Simulation summary

reaction of adsorbed Ta(CH₃O)(NH₂) with adsorbed H to form adsorbed Ta(NH₂) and CH₃OH on the N-terminated (101̄1) surface of ε-TaN | harmonic transition-state theory on r2SCAN+rVV10//rev-vdW-DF2 (remark: the same calculation in rev-vdW-DF2 missed its lab check on barriers; the saddle is only one stage's, and another may be higher; DFT didn't follow the whole path) | log10 of the forward rate constant in s⁻¹ at 200 °C, per site at unit coverages -21.4 | log10 of the forward rate constant in s⁻¹ at 300 °C, per site at unit coverages -15.3 | log10 of the forward rate constant in s⁻¹ at 400 °C, per site at unit coverages -11.1 | base-10 logarithm of the per-site reverse rate constant in s⁻¹ at 300 °C and unit coverages 4.0
the reaction HCOOH* → HCOO* + H* on Rh(211) precovered with 9.4 CO per nm², 1.07 nm² cell | harmonic transition-state theory on r2SCAN+rVV10//rev-vdW-DF2 (remark: the same calculation in rev-vdW-DF2 missed its lab check on clean surfaces' barriers; the slab's lower magnetic state isn't used) | log₁₀ of the forward rate constant k$_{f}$ (s⁻¹) at 200 °C 1.4 | log₁₀ of the forward rate constant k$_{f}$ (s⁻¹) at 300 °C 3.2 | log₁₀ of the forward rate constant k$_{f}$ (s⁻¹) at 400 °C 4.5 | base-10 logarithm of the per-site reverse rate constant in s⁻¹ at 300 °C and unit coverages 3.6 | log₁₀ of the reaction probability per gas-surface collision at 300 °C, without blocking by the layer -5.0
reaction NiCp(NO)* → Ni(NO)* + (Cp)* on Si-terminated NiSi2(111) precovered with 7.8 H per nm², surface cell area 1.15 nm² | harmonic transition-state theory on optB88-vdW//rev-vdW-DF2 (remark: the same calculation in rev-vdW-DF2 missed its lab check on clean surfaces' barriers; the layer rearranges into a higher form than its reference, and a lower one may exist; the path may rise further; only an estimate, as no saddle converged; may be too fast, as any rise to the separated fragments isn't counted) | log₁₀ of the forward rate constant k$_{f}$ (s⁻¹) at 200 °C -0.9 | log₁₀ of the forward rate constant k$_{f}$ (s⁻¹) at 300 °C 1.6 | log₁₀ of the forward rate constant k$_{f}$ (s⁻¹) at 400 °C 3.3 | log₁₀ of the reaction probability per gas-surface collision at 300 °C, without blocking by the layer -11.0
reaction CoCp2* → Co(Cp)* + (Cp)* on Co/Si-terminated CoSi(100) precovered with 6.4 Cl per nm², surface cell area 1.56 nm² | harmonic transition-state theory on RPBE//rev-vdW-DF2 (remark: includes a transfer of charge that depends on the cell, and is probably overstated; DFT didn't follow the whole path; may be too fast, as any rise to the separated fragments isn't counted) | log₁₀ of the forward rate constant k$_{f}$ (s⁻¹) at 200 °C -19.3 | log₁₀ of the forward rate constant k$_{f}$ (s⁻¹) at 300 °C -13.7 | log₁₀ of the forward rate constant k$_{f}$ (s⁻¹) at 400 °C -9.8
the reaction Ru(cyclo[C(CHCH3)CHCHCHCHCH])* → Ru* + cyclo[C(CHCH3)CHCHCHCHCH]* on Ru(0001) | harmonic transition-state theory on rev-vdW-DF2 (remark: this method missed its lab check on barriers; an adsorbate's ring lies on the surface, and has nearly left its metal) | log₁₀ of the forward rate constant k$_{f}$ (s⁻¹) at 200 °C 8.7 | log₁₀ of the forward rate constant k$_{f}$ (s⁻¹) at 300 °C 9.3 | log₁₀ of the forward rate constant k$_{f}$ (s⁻¹) at 400 °C 9.8
the reaction Cu(P(CH3)3)(acac)* → Cu(acac)* + P(CH3)3* on Al/Cu-terminated θ-CuAl2(101), acac: acetylacetonate | harmonic transition-state theory on optB88-vdW//rev-vdW-DF2 (remark: the same calculation in rev-vdW-DF2 missed its lab check on barriers) | log₁₀ of the forward rate constant k$_{f}$ (s⁻¹) at 200 °C 10.1 | log₁₀ of the forward rate constant k$_{f}$ (s⁻¹) at 300 °C 10.5 | log₁₀ of the forward rate constant k$_{f}$ (s⁻¹) at 400 °C 10.9 | base-10 logarithm of the per-site reverse rate constant in s⁻¹ at 300 °C and unit coverages 6.0 | log₁₀ of the surface reaction probability per collision from the gas phase at 300 °C 0.0
reaction MoH2Cp2* + H* → MoH2(Cp)* + CpH* on Mo(110) precovered with 11.4 H per nm², surface cell area 1.75 nm² | harmonic transition-state theory on optB88-vdW//rev-vdW-DF2 (remark: the same calculation in rev-vdW-DF2 missed its lab check on clean surfaces' barriers; an adsorbate's ring lies on the surface, and has nearly left its metal; an adsorbed state may be short-lived; the barrier may be far too high, as the path may not begin at the reactant's lowest pose; the barrier may be too low, as DFT didn't follow the whole path; DFT didn't follow the whole path; may be too fast, as any rise to the separated fragments isn't counted) | log10 of the forward rate constant in s⁻¹ at 200 °C, per site at unit coverages -6.9 | log10 of the forward rate constant in s⁻¹ at 300 °C, per site at unit coverages -3.3 | log10 of the forward rate constant in s⁻¹ at 400 °C, per site at unit coverages -0.8
surface reaction Al(C$_{2}$H$_{5}$)$_{3}$* + NiCl$_{2}$* ⟶ Al(C$_{2}$H$_{5}$)$_{3}$Cl* + NiCl* on the Al-terminated NiAl(100) slab | harmonic transition-state theory on r2SCAN+rVV10//rev-vdW-DF2 (remark: the same calculation in rev-vdW-DF2 missed its lab check on barriers; close to its periodic image, so may depend on the cell's size; the barrier may be far too high, as the path may not begin at the reactant's lowest pose; only an estimate, as no saddle converged) | log10 of the forward rate constant in s⁻¹ at 200 °C, per site at unit coverages 7.4 | log10 of the forward rate constant in s⁻¹ at 300 °C, per site at unit coverages 8.2 | log10 of the forward rate constant in s⁻¹ at 400 °C, per site at unit coverages 8.8 | base-10 logarithm of the per-site reverse rate constant in s⁻¹ at 300 °C and unit coverages 8.9
reaction Ru(CH3C(O)CHC(CH2)O)(acac)* → Ru(acac)* + CH3C(O)CHC(CH2)O* on Al/Ru-terminated RuAl(110), acac: acetylacetonate | harmonic transition-state theory on optB88-vdW//rev-vdW-DF2 (remark: the same calculation in rev-vdW-DF2 missed its lab check on barriers; DFT didn't follow the whole path) | log₁₀ of the forward rate constant k$_{f}$ (s⁻¹) at 200 °C 1.2 | log₁₀ of the forward rate constant k$_{f}$ (s⁻¹) at 300 °C 3.5 | log₁₀ of the forward rate constant k$_{f}$ (s⁻¹) at 400 °C 5.1 | base-10 logarithm of the per-site reverse rate constant in s⁻¹ at 300 °C and unit coverages -1.4
cyclo[CCCH$_{2}$CH$_{2}$CCCHCH](ads) + O(ads) → cyclo[CCCH$_{2}$CHCCCHCH](ads) + OH(ads) on Ir(100) | harmonic transition-state theory on optB88-vdW//rev-vdW-DF2 (remark: the same calculation in rev-vdW-DF2 missed its lab check on barriers) | log10 of the forward rate constant in s⁻¹ at 200 °C, per site at unit coverages 1.8 | log10 of the forward rate constant in s⁻¹ at 300 °C, per site at unit coverages 3.8 | log10 of the forward rate constant in s⁻¹ at 400 °C, per site at unit coverages 5.2 | base-10 logarithm of the per-site reverse rate constant in s⁻¹ at 300 °C and unit coverages 3.6
elementary step Al(CH₃)Cl₂* → AlCl₂* + CH₃* over Al/Cu-terminated η2-CuAl(001) with lattice axes ordered b < c < a | harmonic transition-state theory on optB88-vdW//rev-vdW-DF2 (remark: the same calculation in rev-vdW-DF2 missed its lab check on barriers) | log₁₀ of the forward rate constant k$_{f}$ (s⁻¹) at 200 °C 5.9 | log₁₀ of the forward rate constant k$_{f}$ (s⁻¹) at 300 °C 7.1 | log₁₀ of the forward rate constant k$_{f}$ (s⁻¹) at 400 °C 7.9 | base-10 logarithm of the per-site reverse rate constant in s⁻¹ at 300 °C and unit coverages 9.4 | log₁₀ of the surface reaction probability per collision from the gas phase at 300 °C 0.0
bond cleavage in adsorbed SiCl$_{2}$ yielding SiCl* + Cl* on the Mo/Si termination of tetragonal MoSi$_{2}$(110) | harmonic transition-state theory on RPBE//rev-vdW-DF2 | log₁₀ of the forward rate constant k$_{f}$ (s⁻¹) at 200 °C 11.2 | log₁₀ of the forward rate constant k$_{f}$ (s⁻¹) at 300 °C 11.5 | log₁₀ of the forward rate constant k$_{f}$ (s⁻¹) at 400 °C 11.7 | base-10 logarithm of the per-site reverse rate constant in s⁻¹ at 300 °C and unit coverages 7.7 | log₁₀ of the surface reaction probability per collision from the gas phase at 300 °C 0.0
cyclo[CH$_{2}$CH$_{2}$CH$_{2}$CH$_{2}$CH$_{2}$CH$_{2}$]* → cyclo[CH$_{2}$CH$_{2}$CH$_{2}$CH$_{2}$CH$_{2}$CH]* + H* step on C54-TiSi$_{2}$(131) (Si/Ti termination, axes a < b < c) | harmonic transition-state theory on r2SCAN+rVV10//rev-vdW-DF2 (remark: the same calculation in rev-vdW-DF2 missed its lab check on barriers) | log₁₀ of the forward rate constant k$_{f}$ (s⁻¹) at 200 °C 3.9 | log₁₀ of the forward rate constant k$_{f}$ (s⁻¹) at 300 °C 5.4 | log₁₀ of the forward rate constant k$_{f}$ (s⁻¹) at 400 °C 6.4 | base-10 logarithm of the per-site reverse rate constant in s⁻¹ at 300 °C and unit coverages 7.2 | log₁₀ of the surface reaction probability per collision from the gas phase at 300 °C -3.2
elementary step cyclo[C(CH$_{3}$)(SiI$_{2}$)CHCHCHCH]* → MeCp* + SiI$_{2}$* on ScSi(010) with mixed Sc/Si termination (cell axes ordered c < a < b) | harmonic transition-state theory on RPBE//rev-vdW-DF2 (remark: a pose with a barely broken bond is lower; the path may rise further; only an estimate, as no saddle converged; a reactant or product has no intact minimum; further bonds break past the saddle) | log₁₀ of the forward rate constant k$_{f}$ (s⁻¹) at 200 °C 5.1 | log₁₀ of the forward rate constant k$_{f}$ (s⁻¹) at 300 °C 6.2 | log₁₀ of the forward rate constant k$_{f}$ (s⁻¹) at 400 °C 6.9
the reaction Co(iPr-amd)2* → Co(iPr-amd)* + iPr-amd* on Si-terminated CoSi2(111) precovered with 0.7 iPr-amd per nm², 1.49 nm² cell, iPr-amd: N,N'-diisopropylacetamidinate | harmonic transition-state theory on optB88-vdW//rev-vdW-DF2 (remark: the same calculation in rev-vdW-DF2 missed its lab check on clean surfaces' barriers; a lower path may have been missed; only an estimate, as no saddle converged; may be too fast, as any rise to the separated fragments isn't counted) | log₁₀ of the forward rate constant k$_{f}$ (s⁻¹) at 200 °C -5.1 | log₁₀ of the forward rate constant k$_{f}$ (s⁻¹) at 300 °C -1.7 | log₁₀ of the forward rate constant k$_{f}$ (s⁻¹) at 400 °C 0.7 | log₁₀ of the reaction probability per gas-surface collision at 300 °C, without blocking by the layer -9.5
elementary step SiFN(CH$_{3}$)$_{2}$* → SiN(CH$_{3}$)$_{2}$* + F* at the Si/Ti-terminated (0001) surface of Ti$_{5}$Si$_{3}$ | harmonic transition-state theory on rev-vdW-DF2 (remark: this method missed its lab check on barriers; the program warned about an electronic state; the barrier may be too low, as DFT didn't follow the whole path) | log₁₀ of the forward rate constant k$_{f}$ (s⁻¹) at 200 °C 9.9 | log₁₀ of the forward rate constant k$_{f}$ (s⁻¹) at 300 °C 10.4 | log₁₀ of the forward rate constant k$_{f}$ (s⁻¹) at 400 °C 10.8 | base-10 logarithm of the per-site reverse rate constant in s⁻¹ at 300 °C and unit coverages 3.7
Al–F bond scission on Al-terminated Ni$_{2}$Al$_{3}$(10$\bar{1}$1) (*Al(N(CH$_{3}$)$_{2}$)F$_{2}$ → *Al(N(CH$_{3}$)$_{2}$)F + *F) | harmonic transition-state theory on RPBE//rev-vdW-DF2 | log₁₀ of the forward rate constant k$_{f}$ (s⁻¹) at 200 °C 7.9 | log₁₀ of the forward rate constant k$_{f}$ (s⁻¹) at 300 °C 8.8 | log₁₀ of the forward rate constant k$_{f}$ (s⁻¹) at 400 °C 9.5 | base-10 logarithm of the per-site reverse rate constant in s⁻¹ at 300 °C and unit coverages 10.6 | log₁₀ of the surface reaction probability per collision from the gas phase at 300 °C 0.0
dissociation of adsorbed SiFN(CH$_{3}$)$_{2}$ into adsorbed N(CH$_{3}$)$_{2}$ and SiF on the Si-terminated Mo$_{5}$Si$_{3}$(110) surface | harmonic transition-state theory on r2SCAN+rVV10//rev-vdW-DF2 (remark: the same calculation in rev-vdW-DF2 missed its lab check on barriers) | log₁₀ of the forward rate constant k$_{f}$ (s⁻¹) at 200 °C 0.2 | log₁₀ of the forward rate constant k$_{f}$ (s⁻¹) at 300 °C 2.2 | log₁₀ of the forward rate constant k$_{f}$ (s⁻¹) at 400 °C 3.6 | base-10 logarithm of the per-site reverse rate constant in s⁻¹ at 300 °C and unit coverages 1.5
SiHCl$_{3}$* → SiCl$_{3}$* + H* on Cu(111) | harmonic transition-state theory on rev-vdW-DF2 (remark: this method missed its lab check on barriers) | log₁₀ of the forward rate constant k$_{f}$ (s⁻¹) at 200 °C 10.0 | log₁₀ of the forward rate constant k$_{f}$ (s⁻¹) at 300 °C 10.4 | log₁₀ of the forward rate constant k$_{f}$ (s⁻¹) at 400 °C 10.7 | base-10 logarithm of the per-site reverse rate constant in s⁻¹ at 300 °C and unit coverages 5.5 | log₁₀ of the surface reaction probability per collision from the gas phase at 300 °C -2.6
reaction Hf(HN(CH3)2)(N(CH3)2)(NH2)(Cp)* → Hf(N(CH3)2)(NH2)(Cp)* + HN(CH3)2* on Hf/N-terminated HfN(100) | harmonic transition-state theory on r2SCAN+rVV10//rev-vdW-DF2 (remark: the same calculation in rev-vdW-DF2 missed its lab check on barriers; the barrier may be far too high, as the path may not begin at the reactant's lowest pose; no saddle, as the path falls straight to the products) | log₁₀ of the forward rate constant k$_{f}$ (s⁻¹) at 200 °C 5.0 | log₁₀ of the forward rate constant k$_{f}$ (s⁻¹) at 300 °C 6.5 | log₁₀ of the forward rate constant k$_{f}$ (s⁻¹) at 400 °C 7.5 | base-10 logarithm of the per-site reverse rate constant in s⁻¹ at 300 °C and unit coverages 2.0
decomposition of Si$_{2}$H$_{6}$* to SiH$_{3}$SiH$_{2}$* + H* over silicon-terminated TaSi$_{2}$(10$\bar{1}$2) with preadsorbed fluorine (15.7 atoms/nm²), surface cell area 1.53 nm² | harmonic transition-state theory on r2SCAN+rVV10//rev-vdW-DF2 (remark: the same calculation in rev-vdW-DF2 missed its lab check on clean surfaces' barriers; the surface itself rearranges; the layer rearranges into a lower form than its reference; it may split as it lands; the layer has a lower arrangement that the search missed; counts from the reactant's rearranged layer; the search may have missed a lower arrangement of the layer; may include a further rebuilding of the surface) | log₁₀ of the forward rate constant k$_{f}$ (s⁻¹) at 200 °C 4.6 | log₁₀ of the forward rate constant k$_{f}$ (s⁻¹) at 300 °C 6.0 | log₁₀ of the forward rate constant k$_{f}$ (s⁻¹) at 400 °C 7.0
CH$_{3}$CH(CH$_{2}$)OH* → CH$_{3}$C(CH$_{2}$)OH* + H* on Pt(111) | harmonic transition-state theory on r2SCAN+rVV10//rev-vdW-DF2 (remark: the same calculation in rev-vdW-DF2 missed its lab check on barriers) | log₁₀ of the forward rate constant k$_{f}$ (s⁻¹) at 200 °C 11.1 | log₁₀ of the forward rate constant k$_{f}$ (s⁻¹) at 300 °C 11.5 | log₁₀ of the forward rate constant k$_{f}$ (s⁻¹) at 400 °C 11.8 | base-10 logarithm of the per-site reverse rate constant in s⁻¹ at 300 °C and unit coverages 6.0
the reaction Al(CH3)2F* → Al(CH3)2* + F* on Al-terminated D023-ZrAl3(110) | harmonic transition-state theory on r2SCAN+rVV10//rev-vdW-DF2 (remark: the same calculation in rev-vdW-DF2 missed its lab check on barriers) | log₁₀ of the forward rate constant k$_{f}$ (s⁻¹) at 200 °C 7.3 | log₁₀ of the forward rate constant k$_{f}$ (s⁻¹) at 300 °C 8.4 | log₁₀ of the forward rate constant k$_{f}$ (s⁻¹) at 400 °C 9.1 | base-10 logarithm of the per-site reverse rate constant in s⁻¹ at 300 °C and unit coverages 10.5 | log₁₀ of the surface reaction probability per collision from the gas phase at 300 °C 0.0
bond scission in cyclo[CH(SiH)CHCHCHCH]* giving (Cp)* and SiH* on the Si-terminated (210) facet of HfSi (cell edges b < c < a) | harmonic transition-state theory on RPBE//rev-vdW-DF2 | log₁₀ of the forward rate constant k$_{f}$ (s⁻¹) at 200 °C 7.1 | log₁₀ of the forward rate constant k$_{f}$ (s⁻¹) at 300 °C 8.2 | log₁₀ of the forward rate constant k$_{f}$ (s⁻¹) at 400 °C 9.0 | base-10 logarithm of the per-site reverse rate constant in s⁻¹ at 300 °C and unit coverages 5.2